SrMgP3O2N5 (P21/c) was studied in r2SCAN, where its elastic constant C11 equals 167 GPa, its elastic constant C12 equals 75.4 GPa, its elastic constant C13 equals 68.3 GPa, its elastic constant C22 equals 206 GPa, its elastic constant C23 equals 109 GPa and its elastic constant C33 equals 173 GPa.
NaTiSi2O6 (P-1) was studied in r²SCAN+U, where its elastic constant C11 equals 240 GPa, its elastic constant C12 equals 65.4 GPa, its elastic constant C13 equals 62.0 GPa, its elastic constant C22 equals 212 GPa, its elastic constant C23 equals 84.2 GPa and its elastic constant C33 equals 202 GPa.